## hexagonal tungsten disilicide (No. 180), (0001) face, 6.6 Å thick layer
r2SCAN results
vacuum work function: 4.3 eV
experiment: WSi2 (I4/mmm): work function = 4.7 eV (300 K)

## B1 silver(I) chloride, (001) face, 8.4 Å thick layer
HSE06@PBE results
theoretical E_g: 2.6 eV
experiment: bulk AgCl (Fm-3m): band gap = 3.25 eV (indirect)

## Cd2ZnSeTe2 (Imm2), (010) surface, 4.3 Å film
PBE0@PBE results
theoretical E_g: 3.1 eV

## ordered Al0.5In0.25Ga0.25N (No. 6)
LDA results
enthalpy of mixing ΔH_mix from the Pm end members In3GaN4 and Al3GaN4: 33.46 meV atom⁻¹

## CsCl-type LiAg (No. 221), (110) face, 11.2 Å thick layer
revPBE results
vacuum work function: 3.4 eV

## GeSb2STe3 (No. 160), 2D slab, 2-layer-thick film
rev-vdW-DF2 results
remark: doubtful
vacuum work function: 4.2 eV

## HfZrSi2O8 (I-4m2), neutral Si vacancy (site 2 of 2), 36-atom cell
PBE+rVV10L results
theoretical largest E_g near the Fermi energy: 3.826 eV
theoretical energy separation between the highest filled and lowest empty states: 0.000 eV

## Ti2CN (R-3m), Zr substituting for Ti, 25% Zr
PBE results
density of states N(E) averaged over approximately E_F ± 0.4 eV: 0.310 states/eV per atom

## Cs2HgGeCl6 (No. 38), V_{Cl}× (next to 1 Ge and 1 Hg), 30-atom cell, chemical potentials of the pure elements
PET-OMAD-S (machine-learned potential) results
formation energy E_f: 1.6 eV

## zinc-blende magnesium selenide, (110) face, 12.6 Å thick layer
r2SCAN results
electron affinity χ: 3.1 eV

## ordered W0.75Mo0.25O3 (No. 75), V_{W}× (site 3 of 3), 32-atom supercell
PBEsol0 results
theoretical largest E_g near the Fermi energy: 1.094 eV
theoretical energy separation between the highest filled and lowest empty states: 1.094 eV
largest on-site spin moment: 0.413 Bohr magnetons

## ordered In0.375Ga0.625N (No. 156), Cd_{Ga} (site 3 of 5), 1 out of 15
PBEsol results
substitution energy E_sub: 3.2 eV

## ordered GaSe0.5S0.5 (No. 156), 2D slab, 3-layer-thick film
PBE+D3(BJ) results
remark: doubtful
electron affinity χ: 3.8 eV

## MnCoB4 (No. 25), (110) face, 4.7 Å thick layer
PBEsol results
surface energy per unit area: 2.7 J/m²

## molybdenum mononitride (No. 194)
PBE results
remark: doubtful: it includes the strain energy of another functional's geometry
formation energy per atom: -0.6 eV atom⁻¹
experiment: MoN (phase not stated): formation enthalpy = -17 kcal/mol

## ordered Ga0.5Al0.5P (No. 156), (11-20) face, 3.8 Å thick layer
PBE+D3(BJ) results
ionisation energy: 5.9 eV